First-principles data

* pair of neutral Fe and Cu atoms in vacuum, lowest-energy state found, separate α and β spatial orbitals: scalar-relativistic r2SCAN ⟨S^2⟩ at 0.25 Å separation 0.83, ⟨S^2⟩ at 0.3 Å separation 0.79, ⟨S^2⟩ at 0.35 Å separation 0.76, ⟨S^2⟩ at 0.4 Å separation 3.76, ⟨S^2⟩ at 0.45 Å separation 0.75, ⟨S^2⟩ at 0.5 Å separation 1.15
* Mo(N(CH3)2)4 adsorbed on Mo/N-terminated β-Mo2N(001): rev-vdW-DF2 (remark: this method missed its lab check) binding energy to the surface (negative if bound) -4.03 eV, formation energy relative to Mo(s), CH4(g), NH3(g) and H2(g) 5.17 eV
* bare, unpassivated (001) surface of the C54 polymorph of TiSi2, surface Ti atom (bonded to 8 Si, and to Cl of the adsorbate; level with the adsorbate-free surface's top heavy atom; one of 2 alike) beside intact adsorbed SiCl4, surface concentration Γ = 0.64 nm⁻²: r2SCAN ΔSCF on r2SCAN+rVV10 geometries (remark: its lab check passed, but had no case like this; the thin slab distorts; the surface is metastable, as it has a lower form; at best metastable, as a reacted form is lower) Ti 2p3/2 BE shift from the substrate signal 0.46 eV, initial-state Ti 2p3/2 chemical shift referenced to the substrate signal 0.83 eV, ΔBE_final(Ti 2p3/2) vs. substrate peak -0.37 eV
* substitutional Mo on the W site in amorphous W64B20N16, averaged over the different sites: PBEsol on r2SCAN geometries (remark: not checked against measurements; a learned potential made the glass; sites were chosen for an easy hop of the host's atom) binding energy with an adjacent tungsten vacancy, positive when binding is favorable 0.01 eV, barrier to jump into a neighbouring W vacancy 0.64 eV, vacancy-hop activation energy relative to W self-diffusion (migration barrier difference minus binding energy) -0.11 eV
* gaseous SiH(NHtBu), name: (tert-butylamido)hydridosilicon: B2GP-PLYP-D3(BJ)//ωB97X-D3(BJ) (remark: not checked against measurements; more diffuse functions might bind the anion more; the ion is at best metastable) EA_ad -0.06 eV, VDE (anion) 0.12 eV
* thermal-mode ALD of NiSi2, step 1 Ni(CH2CHCH2)2, step 2 SiCl4, step 3 H2, on the Si-terminated NiSi2(111) growth surface, doses: 10 Pa for 2 s then 100 Pa for 10 s then 100 Pa for 10 s, with 5 s purges: a mean-field microkinetic model on RPBE//rev-vdW-DF2 (worse than guessing on published processes) (remark: this model missed its lab check; growth from the precursor alone may be false; the model has no sink for the precursor's carbon, so any that stays limits growth; saturation is unsure, as dense layers rebuild the surface; unlimited, CVD-like growth from an endless supply of gas, off the film's composition) net GPC (Ni, 400 °C) 1200 atoms/nm², net GPC (Si, 400 °C) 0.00 atoms/nm²
* single Ti atom on suspended single-layer InSe with one V_Se in the top face: HSE06+rVV10 on r2SCAN+rVV10 geometries (remark: the same calculation in r2SCAN+rVV10 missed its lab check; a lower state that displaces an atom of the sheet isn't counted) binding strength at the deepest site, measured from the isolated atom (positive if bound) 3.95 eV, energy of the most strongly bound site measured from the adatom state on the pristine sheet -2.47 eV
* Nb2CS MAX phase (P63/mmc), r2SCAN structure: PBEsol + Boltzmann transport with a constant mean free path (remark: the same calculation in r2SCAN missed its lab check; so anisotropic that a polycrystal's value can lie far from the mean) single-band carrier concentration at 295 K from the absolute value of the mean RH 19.5 ×10²² cm⁻³, Hall mobility at 295 K divided by the mean free path in nm 0.279 cm2/V·s
* clean TiN(100), reaction [C4H9S]* + Ru(dmbd)(CO)3 → [C4H9S]Ru(dmbd)(CO)2* + CO (Ru(dmbd)(CO)3 = tricarbonyl(2,3-dimethylbutadiene)ruthenium) at a full inhibitor layer of butanethiol (bound by BuSH → C4H9S* + ½ H2; 5.6 per nm²), less one molecule per cell,, supercell area 1.78 nm², p_gas = 10 Pa: transition-state theory on rev-vdW-DF2//r2SCAN+rVV10 (remark: not checked against measurements; a spectator ligand has slipped on or left its metal; from a constrained structure, not a true saddle; the reference layer relaxed to a lower form; with estimated vibrations) log10 of the backward rate constant (s⁻¹) at 250 °C 9.3
* SiHOC(CH3)(CHC(CH3)(O)) adsorbed on Rh(211): rev-vdW-DF2 (remark: a bond is so stretched that an adsorbate may be little more than its pieces; some starts fell apart, so it may be short-lived) Bader charge on the adsorbate (net) 0.39 e, change in work function due to adsorption of one adsorbate per 1.07 nm² -0.59 eV, maximum harmonic vibrational wavenumber of the adsorbate 3032 cm-1
* Pt–I bond breaking in PtI* to yield Pt* and I* on Si-terminated PtSi(011) (crystal axes b < a < c): r2SCAN+rVV10//rev-vdW-DF2 (remark: this method puts whole depositions too far uphill) energy change of the surface reaction, each species adsorbed on its own 0.14 eV
* 2-atom tungsten nucleus on the surface of monolayer WS2: r2SCAN+rVV10 (remark: this method missed its lab check; reactions weren't searched for, so a lower one may exist) energy of the surface-bond-breaking configuration relative to the lowest-energy intact configuration -4.24 eV